Calculated properties

Formula & System & Theory & Remark & ε(0/-1) − E$_{VBM}$, 4H-SiC [eV] \\
\hline
Si vacancy near the interface of nitridated SiO$_{2}$ with the polar faces of 4H-SiC & 5.8 Å into the 4H-SiC from interface 1, the Si face, (0001), of 4H-SiC against nitrided SiO2, at a site bonded to 4 C & HISS & one site in one model; the defect moves or rebonds away from this site; the same calculation in HSE06 missed its lab check & 2.25 \\